1. Nb2WSi6 (space group C222): PBEsol formation energy from the elements -0.6 eV/atom
2. Ga3AlP2Bi2 (space group R3m, rhombohedral): r2SCAN formation energy from the elements -0.1 eV/atom
3. Ga4InP3As2 (space group R3m, rhombohedral): HSE06 formation energy from the elements -0.4 eV/atom
4. Sc3B4 (space group Immm, orthorhombic): PBEsol formation energy from the elements -0.7 eV/atom
5. La3Sb2Te (space group P-3m1, trigonal): HSE06 formation energy from the elements -1.7 eV/atom
6. Sb3GaN4 (space group P3m1, trigonal): WC (remark: doubtful: it includes the strain energy of another functional's geometry) formation energy from the elements 0.4 eV/atom
7. AlSc3O (space group P63/mmc, hexagonal): MS-PBEl formation energy from the elements -1.4 eV/atom
8. SnSi2CGe2 (space group Imm2, orthorhombic): optB88-vdW formation energy from the elements 0.4 eV/atom
9. AlZrCN (space group R3m): r2SCAN formation energy from the elements -0.9 eV/atom
10. Co4RhHf (space group F-43m, cubic): MACE-MPA-0 (machine-learned potential) formation energy from the elements -0.3 eV/atom
11. D019 Ti3In (space group P63/mmc): r2SCAN+rVV10 (remark: doubtful: it includes the strain energy of another functional's geometry) formation energy from the elements -0.2 eV/atom
12. Al2W2SO7 (space group Imm2, orthorhombic): rev-vdW-DF2 (remark: doubtful: it includes the strain energy of another functional's geometry) formation energy from the elements -2.2 eV/atom
13. Al2La2Se3S (space group Pm, monoclinic): PBEsol formation energy from the elements -1.4 eV/atom
14. W2OF8 (space group C2/m): TM (remark: doubtful: it includes the strain energy of another functional's geometry) formation energy from the elements -2.4 eV/atom
15. Au2ScYGe2 (space group P3m1, trigonal): SevenNet-l3i5 (machine-learned potential) formation energy from the elements -0.8 eV/atom
16. PbNaSeCl (space group R3m, rhombohedral): LDA formation energy from the elements -1.1 eV/atom
17. RuLa3Sb (space group Pm-3m, cubic): MACE-MPA-0 (machine-learned potential) formation energy from the elements -0.6 eV/atom
18. Ti2SSeTe2 (space group P3m1): HSE06+D3(BJ) formation energy from the elements -1.0 eV/atom
19. YLaSe3 (space group Fdd2, orthorhombic): r2SCAN formation energy from the elements -2.2 eV/atom
20. Nb3Ta2HfC6 (space group P4/mmm, tetragonal): LDA (remark: doubtful: it includes the strain energy of another functional's geometry) formation energy from the elements -0.7 eV/atom
21. CdHg2ZnTe4 (space group I-4): MACE-MPA-0 (machine-learned potential) formation energy from the elements -0.3 eV/atom
22. HfIrAl (space group F-43m): RPA@r2SCAN formation energy from the elements -0.7 eV/atom
23. Sc2Ge (space group P-3m1, trigonal): r2SCAN+D3(BJ) formation energy from the elements -0.3 eV/atom
24. PdPt5 (space group P4/mmm, tetragonal): HSE06 (remark: doubtful: it includes the strain energy of another functional's geometry) formation energy from the elements 0.0 eV/atom
25. ZnLaMg4 (space group P4/mmm, tetragonal): PBEsol formation energy from the elements -0.1 eV/atom
26. InScO3 (space group Pnma, orthorhombic): r2SCAN formation energy from the elements -2.7 eV/atom
27. LZC (Li2ZrCl6) (space group R-3, rhombohedral): SevenNet-l3i5+D3(BJ) (machine-learned potential) formation energy from the elements -1.9 eV/atom
28. IrTa7 (space group I4/mmm, tetragonal): r2SCAN formation energy from the elements -0.2 eV/atom
29. PdNaRbC2 (space group P3m1, trigonal): LDA formation energy from the elements 0.1 eV/atom
30. SnRuTaLi (space group F-43m, cubic): rMS-RPBEl formation energy from the elements -0.4 eV/atom
31. Al4ZnP4S (space group R3m, rhombohedral): optB86b-vdW (remark: doubtful: it includes the strain energy of another functional's geometry) formation energy from the elements -0.7 eV/atom
32. GaZn2AgTe4 (space group I-42m, tetragonal): optPBE-vdW formation energy from the elements -0.4 eV/atom